Simulation summary

HSE06 on r2SCAN geometries run on amorphous Ga-Zn oxide (Ga:Zn = 2:1), O atom (bonded to 2 Ga and 1 Zn; 2.61 Å from the defect) at interstitial H (charge -1; as H on metal; nearest metals Ga at 1.6 Å, Zn at 2.1 Å, Ga at 2.3 Å, Ga at 2.9 Å and Ga at 3.1 Å) (remark: such values missed their lab check; a learned potential made the glass; usually not the lowest form at this charge; includes a lasting rearrangement of the glass) finished: NQCC C_Q for ¹⁷O = 3.05 MHz
rev-vdW-DF2//r2SCAN+rVV10 run on HBr adsorbed on bare amorphous HfO2, coverage 0.84 per nm², reacted: split into Br (on Hf) and H (on O), 1 Br-H bond opened (remark: not checked against measurements; one small patch, and a learned potential made the glass; other products may be lower) finished: energy change on reactive adsorption of the gas-phase molecule (negative if exothermic) = -2.44 eV
r2SCAN+rVV10 run on bare InSb(110) surface, reaction Ga(CH3)3(g) → Ga(CH3)2* + CH3* (dissociative adsorption; Ga(CH3)2 goes to the Sb atom and CH3 to the In atom) at two bonded surface atoms (bare In and bare Sb), 1.80 nm² supercell finished: length of the newly formed Ga-Sb bond in the product = 2.61 Å, length of the newly formed C-In bond in the product = 2.18 Å
r2SCAN on HSE06 geometries run on sinoite (disilicon dinitride oxide), B_Si-N_O associate, charge -1, spin 1/2, about C1 symmetry, nucleus: N with 1 B at 1.51 Å and 1 Si at 1.69 Å, part of the defect and with the most spin (remark: in a test radical the isotropic part was over 25% off the all-electron value) finished: isotropic hyperfine parameter A_iso of ¹⁴N = 52.1 MHz, nitrogen-14 anisotropic hyperfine parameter (A∥ − a)/2 = 38.3 MHz
hybrid DFT (HSE06) run on ZrSiO4 (space group I41/amd), interstitial Pd (remark: a lower state may be missing; this method missed its lab check on levels) finished: photoluminescence linewidth at 300 K for recombination of a valence-band hole with the defect in charge state 0 = 0.71 eV
B2GP-PLYP-D3(BJ)//ωB97X-D3(BJ) run on the gas-phase dissociative ionization e⁻ + NbCl5(OMe2) → NbCl4(OMe2)⁺ + Cl + 2 e⁻ (remark: not checked against measurements) finished: thermochemical threshold E_th(0 K) = 10.13 eV
harmonic transition-state theory on r2SCAN+rVV10//rev-vdW-DF2 run on reaction NiCp(NO)* → Ni(NO)* + (Cp)* on Si-terminated NiSi2(111) precovered with 15.6 Ni per nm², supercell area of 1.15 nm² (remark: the same calculation in rev-vdW-DF2 missed its lab check on clean surfaces' barriers; the surface itself rearranges; may be too fast, as any rise to the separated fragments isn't counted) finished: log10(k_f/s⁻¹) at 200 °C = 6.3, log10(k_f/s⁻¹) at 300 °C = 7.3, log10(k_f/s⁻¹) at 400 °C = 8.1, log10 of the reaction probability per incident gas molecule at 300 °C = 0.0
hybrid DFT (HSE06) run on aluminum nitride, Mn_Al, charge +1, spin 3/2, about Cs symmetry, nucleus: Al with 4 N at 1.87 to 1.89 Å, 3.16 Å from the atom with the most spin, mean of 2 alike (remark: the isotropic part lacks core polarization) finished: isotropic ²⁷Al HFCC = 6.26 MHz, ²⁷Al dipolar hyperfine coupling b (A_∥ = a_iso + 2b) = 0.82 MHz
DFT (PBEsol) run on Pt diffusion in the Cu bulk (remark: the same calculation in r2SCAN missed its lab check) finished: ΔE_sub of Pt relative to the most stable Pt state there = 0.00 eV, relative stability of the Pt_Cu–V_Cu pair (energy above the most stable Pt state there) = 1.22 eV
HSE06 ΔSCF on r2SCAN+rVV10 geometries run on zinc-blende ZnS(110), with one H2S for each top Zn, a third of them split into SH and H, O atom (in HO2; bonded to H and O; donating an H bond to S) of reacted O3 (split into HO2 (with H from the slab, on S) and HOS (with SH from the slab, on Zn)), coverage 0.82 per nm² (remark: not checked against measurements; the surface is metastable, as it has a lower form; other products may be lower; less sure, as electrons probably drifted into a level that the hole pulls down) finished: oxygen 1s core-level binding-energy shift relative to O bonded to 2 O in gaseous O3 = -9.40 eV
DD-PBE0 on HSE06 geometries run on zinc-blende GaAs (space group F-43m), Os on Ga's site, charge 0, spin 1/2, about C3v symmetry, nucleus: As with 4 Ga at 2.45 Å, 6.12 Å from the atom with the most spin, mean of 3 alike (remark: sensitive to the k-mesh; rough, as it's sensitive to the k-mesh) finished: arsenic-75 quadrupolar coupling constant C_Q = 8.32 MHz
r2SCAN+rVV10 on r2SCAN geometries run on excess Mn atom dissolved in methylated organosilicate (SiCOH), one –CH3 per Si, E_F halfway between the valence and conduction band edges (remark: not checked against measurements; the glass is a bond-switching model; a higher charge may be more stable; no lower charge was tried) finished: energetically favored charge state = 0.00 e
LC-ωPBE-D3(BJ)/SMD//B3LYP-D4 run on aqueous cleavage of the Si-Ge bond of SiH2-Ge on an edge of a ten-atom cage cut from silicon and capped with H, as on a (100) face, with Si elsewhere (a cluster model of SiGe) by HF, 3 added explicit waters, c(etchant) = 1 mol/L, along the associative path (remark: this method missed its lab check) finished: Gibbs free energy of association of the separated reactants into the reactant complex at 25 °C = 25.4 kJ/mol, Gibbs free energy difference ΔG at 25 °C of transition state 1 (Si-F formation accompanied by H transfer) with respect to the sum of the isolated reactants = 89.1 kJ/mol, G(first intermediate, adduct) − G(separated reactants) at 25 °C = 82.0 kJ/mol, Gibbs free energy of the second intermediate (bond cleaved, new group on the central atom) relative to the separated reactants at 25 °C = 101.0 kJ/mol, Gibbs energy ΔG of transition state 3 (involving 2 hydrogen transfers) at 25 °C referenced to the reactants at infinite separation = 93.8 kJ/mol, ΔG of the product complex vs. separated reactants (25 °C) = -5.9 kJ/mol
HSE06 on r2SCAN geometries run on amorphous Ga-Zn-O with Ga:Zn = 1:2, O atom (bonded to 2 Ga and 1 Zn; 2.80 Å from the defect) at an O vacancy (charge 0; the missing O was bonded to 3 Ga and 1 Zn; nearest metals Ga at 1.6 Å, Ga at 1.7 Å, Ga at 2.1 Å, Zn at 2.4 Å and Ga at 3.1 Å) (remark: such values missed their lab check; a learned potential made the glass) finished: NQCC C_Q for ¹⁷O = 5.05 MHz
r2SCAN ΔSCF run on amorphous 5:1:3 indium-gallium-zinc oxide, O atom (neighbours Ga at 1.85 Å (which has 4 O), Zn at 2.04 Å (4 O), In at 2.11 Å (5 O), Zn at 2.26 Å (4 O); 3.52 Å from the defect) at an O vacancy (charge +2; the missing O was bonded to 1 In, 1 Ga and 1 Zn; nearest metals Ga at 1.8 Å, Zn at 2.1 Å, In at 2.4 Å, Zn at 3.3 Å and In at 3.4 Å) (remark: not checked against measurements; a learned potential made the glass; without the cell's charged background, about 0.2 eV higher per unit of positive charge) finished: O 1s binding energy relative to the average for oxygen in the defect-free film = 0.44 eV
rev-vdW-DF2 run on bare ZnO(10-10) in the wurtzite structure, ordered monolayer of the phosphonic acid C11H25O3P (R-PO(OH)2 → RPO3H* + H*, R = undecyl, H* on a surface anion), molecules packed at 3.98 per nm², 2 to a cell (remark: this kind of calculation missed its lab check; such changes were mostly too negative; a proton has passed between the heads, so the equation gives their average form) finished: vacuum level shift ΔE_vac on coating, excluding band bending = -0.28 eV
DFT (PBEsol) run on W diffusion along the coincidence interface of Ru(0001) with Ta-terminated WC-type TaN(0001), matched at 16:13 surface cells, rotated by 13.9°, TaN strained by 2.2% and 2.2% (remark: the same calculation in r2SCAN missed its lab check; an idealized interface) finished: ΔE_sub of W relative to the most stable W state there = 0.00 eV
PBEsol ΔSCF on r2SCAN+rVV10 geometries run on bare Si(100) slab with p(2×2) dimer buckling, W atom (in Cl3W; bonded to 3 Cl, and to 4 Si of the surface) of reacted WCl5 (split into Cl3W (on Si) and 2 × Cl (on Si)), 0.85 nm⁻² coverage (remark: not checked against measurements; other products may be lower; less sure, as electrons probably drifted into a level that the hole pulls down; about the mean of a spin-split line; less sure for a transition metal in a compound) finished: W 4f7/2 BE shift from W with 6 bonded F neighbors in WF6 vapor = -7.98 eV
hybrid DFT (HSE06) run on cubic boron arsenide, Fe_B, total spin moment of 5 μB in the 0 charge state and 4 μB in the -1 charge state (remark: the spin is unsure) finished: mass-weighted displacement ΔQ between charge states 0 and -1 = 0.51 amu^½ Å, maximum ionic displacement between the 0 and -1 charge states = 0.02 Å
ωB97M-V/SMD//B3LYP-D4 run on the first intermediate in the aqueous cleavage of the Si-O bond of Si(CF3)(OH)2-OSiH3 (a cluster model of a low-k film or a silane's monolayer) by acid hydrolysis with H3O⁺, 3 further explicit waters, etchant at 1 mol/L, associative path; at this point: adduct finished: WBI of the Si–O bond to the leaving group = 0.69, intrinsic atomic orbital (IAO) charge on the Si center = 1.76 e, q_IAO(leaving O) = -1.02 e
hybrid DFT (HSE06) run on HZO (space group No. 7), Y_Zr-V_O associate, chemically ordered alloy, most stable configuration at every charge state (remark: not checked against measurements) finished: Ω_rel at q = 0 = 3.8 Å³
r2SCAN with semicore states run on amorphous 1:1:2 indium-gallium-zinc oxide, O atom (bonded to 2 In and 1 Ga at 1.88 to 2.10 Å), defect-free, melt-quenched sample 8 (remark: such values missed their lab check; a learned potential made the glass) finished: NQCC C_Q for ¹⁷O = 3.90 MHz
DFT (r2SCAN) run on amorphous In-Ga-Zn oxide (In:Ga:Zn = 1:4:1), O atom (bonded to 1 In and 2 Ga; 3.31 Å from the defect) at an O vacancy (charge +2; the missing O was bonded to 1 Ga and 2 Zn; nearest metals Ga at 2.2 Å, Zn at 2.4 Å, Zn at 2.6 Å, Ga at 3.2 Å and Ga at 3.5 Å) (remark: not checked against measurements; a learned potential made the glass; includes a lasting rearrangement of the glass; without the cell's charged background, about 0.2 eV higher per unit of positive charge; with the core hole its sign may differ) finished: O 1s XPS binding energy shift (initial-state approximation) referenced to the mean of all O sites in the defect-free film = 0.20 eV, initial-state O 1s core-level shift (CLS) from the same atom's binding energy in the pristine structure = 0.39 eV
rev-vdW-DF2 run on hydroxylated α-cristobalite SiO2(101) (single silanols, 4.9 OH/nm²), band of the rock of CH3 bonded to Si (mixed with the antisymmetric Si-C stretch of CH3 bonded to Si; the 3rd highest in wavenumber of 3 such; one mode per cell) at the reacting site after the step O-H* + SiMe3(OMe) → O-SiMe2(OMe)* + CH4, 1.6 nm² surface cell (remark: not checked against measurements; the product may have lower forms; less sure, as it couples to atoms that were held) finished: I_IR per cell (E ⊥ surface) = 0.4 km/mol
hybrid DFT (HSE06) run on substitutional hydrogen on an oxygen site, H_O, in amorphous aluminum tin zinc oxide (Al:Sn:Zn = 1:2:4), averaged over sites (remark: a learned potential made the glass; not checked against measurements; the RPA puts such levels lower in energy; some of its traps are shallow in r2SCAN, and may ionise in a larger cell; at some sites another trap is over 1 eV lower) finished: transition level ε(+/-) measured down from the CBM = -0.43 eV, depth of the ε(+1/-1) transition level below the CBM, after any downhill hop at each charge = -0.46 eV
DFT (r2SCAN) run on ZrB2 (space group P6/mmm), interstitial F, most stable site, F next to 3 Zr and 8 B finished: closest F-Zr contact = 2.00 Å, closest F-B contact = 2.05 Å, distance from F to the nearest ideal B lattice site = 1.78 Å
HISS run on interstitial H near the interface of HfO2 on GaN(0001), 1.3 Å into the amorphous HfO2 from interface 1, the Ga face, (0001), of GaN against HfO2, bonded to 1 O at charge +1, bonded to 2 Hf at charge -1, Fermi level at the VBM of GaN, against H2 molecules (remark: one site in one model; includes a wider rearrangement of the stack; not converged with the cell's size; not checked against measurements) finished: defect formation energy in charge state -1 = 3.46 eV
DFT (r2SCAN) run on amorphous In-Zn-O with In:Zn = 5:1, O atom (bonded to 4 In; 3.06 Å from the defect) at an O vacancy (charge +2; the missing O was bonded to 3 In; nearest metals In at 2.3 Å, In at 2.5 Å, In at 2.8 Å, In at 3.2 Å and In at 3.2 Å) (remark: not checked against measurements; a learned potential made the glass; without the cell's charged background, about 0.2 eV higher per unit of positive charge; with the core hole its sign may differ) finished: O 1s XPS binding energy shift (initial-state approximation) referenced to the mean of all O sites in the defect-free film = 0.78 eV, initial-state O 1s core-level shift (CLS) from the same atom's binding energy in the pristine structure = 0.31 eV
LAK on r2SCAN geometries run on amorphous 3:2:1 indium-gallium-zinc oxide, In atom (with a share of the trapped electrons; neighbours O at 2.15, 2.21, 2.28 and 2.58 Å; nearest metal In at 2.79 Å; 4.69 Å from the defect) at interstitial H (charge -1; as a hydroxyl; nearest metals Ga at 2.4 Å, In at 2.8 Å, In at 3.0 Å, In at 3.2 Å and Ga at 3.2 Å) (remark: such values missed their lab check, which had only other elements; a learned potential made the glass; it may ionize in a larger cell; metals trap two of the electrons, and in HSE06 such forms are almost never as stable as charge +1; includes a lasting rearrangement of the glass) finished: C_Q(¹¹⁵In) = -184 MHz, asymmetry parameter η of the electric field gradient tensor = 0.80
r2SCAN molecular dynamics run on bare (100)-oriented MgO surface, recoil ejection of Mg from the surface, initial kinetic energy 16.2 eV on the Mg atom 0.04 Å beneath the highest atom (Mg-O bonds to the surface: 5), velocity 25° from the outward normal at a random open azimuth, 1.41 nm² cell, 0 K, one trajectory finished: potential energy change at 5.62 fs = 1.30 eV, potential energy change at 10.74 fs = 3.28 eV, potential energy change at 16.34 fs = 5.35 eV, potential energy change at 22.65 fs = 7.17 eV, potential energy change at 29.8 fs = 8.70 eV, potential energy change at 39.22 fs = 10.21 eV
ωB97M-V/SMD//B3LYP-D4 run on breaking of the silicon–oxygen bond of Si(OSiH3)(OH)F-OSiH3, a cluster mimicking SiO2, by the F⁻ anion with the NH4⁺ cation in water, associative mechanism, 3 additional explicit waters, preformed etchant complex at 1 mol/L (remark: this method missed its lab check; the change with temperature is unreliable) finished: largest free energy barrier at 80 °C measured from the reactants or any preceding minimum = 75.0 kJ/mol, log10 of the per-bond transition state theory rate in s⁻¹ at 80 °C with 1 M preformed etchant complex = 1.8
r2SCAN on r2SCAN+rVV10 geometries run on amorphous Ga2O3, reaction Ga-O + H2 → Ga-H + H-O of one molecule with one Ga-O bond, at one 1.78 Å bond picked for a low transition state and for a low product, with the attacked Ga bonded to 4 O, and the leaving O to 2 Ga at an angle of 140° to the bond (remark: not checked against measurements; a learned potential made the glass; the search is unsure in glasses with a metal) finished: insertion energy of the intact molecule from the gas phase to a site beside the bond in the empty glass = 0.34 eV